DFT results

Crystal & Case & Method & Remark & Result \\
\hline
gaseous Hf(NMe2)4(CO) & - & PBE0-D3(BJ) & - & shortest Hf-N distance, centre to ligand 2.045 Å; longest Hf–N coordination distance at the Hf center 2.059 Å; Hf-C bond length (central atom to ligand) 2.548 Å; IAO atomic charge at the Hf center 1.30 e; Bader partial charge on the Hf centre 2.46 e \\
gaseous Hf(NHEt)(NMe2)3 & - & PBE0-D3(BJ) & - & shortest Hf-N distance, centre to ligand 2.037 Å; longest Hf–N coordination distance at the Hf center 2.044 Å; IAO atomic charge at the Hf center 1.38 e; Bader partial charge on the Hf centre 2.45 e \\
gaseous Hf(NH2)3(NMe2) & name: triamido(dimethylamido)hafnium & ωB97X-D3(BJ) & - & shortest Hf–N bond length (central atom to ligand) 2.033 Å; maximum centre-to-ligand Hf–N distance 2.052 Å; smallest N–Hf–N valence angle 107 deg; largest N–Hf–N bond angle 112 deg \\
gaseous Hf(NMe2)3(NEtMe)⁻ & doublet, anion of: tris(dimethylamido)(ethylmethylamido)hafnium & ωB97X-D3(BJ) & the ion is at best metastable & shortest Hf–N bond length (central atom to ligand) 2.109 Å; maximum centre-to-ligand Hf–N distance 2.136 Å; smallest N–Hf–N valence angle 94 deg; largest N–Hf–N bond angle 158 deg \\
gaseous Hf(NMe2)3(NEtMe) & - & PBE0-D3(BJ) & - & shortest Hf-N distance, centre to ligand 2.034 Å; longest Hf–N coordination distance at the Hf center 2.040 Å; IAO atomic charge at the Hf center 1.36 e; Bader partial charge on the Hf centre 2.44 e \\
gaseous Hf(NMe2)3(OEt)⁺ & doublet, cation of: tris(dimethylamido)(ethoxo)hafnium & ωB97X-D3(BJ) & - & shortest Hf–N bond length (central atom to ligand) 2.001 Å; maximum centre-to-ligand Hf–N distance 2.242 Å; Hf–O distance 1.908 Å; smallest N–Hf–N valence angle 100 deg; largest N–Hf–N bond angle 115 deg; smallest nitrogen–hafnium–oxygen angle 105 deg \\
gaseous Hf(NMe2)3(StBu) & - & PBE0-D3(BJ) & - & shortest Hf-N distance, centre to ligand 2.019 Å; longest Hf–N coordination distance at the Hf center 2.036 Å; Hf-S bond length (central atom to ligand) 2.453 Å; IAO atomic charge at the Hf center 1.28 e; Bader partial charge on the Hf centre 2.38 e \\
gaseous Hf(NMe2)3(NSi2H6) & NSi2H6: disilylamido & PBE0-D3(BJ) & - & shortest Hf-N distance, centre to ligand 2.018 Å; longest Hf–N coordination distance at the Hf center 2.088 Å; IAO atomic charge at the Hf center 1.38 e; Bader partial charge on the Hf centre 2.45 e \\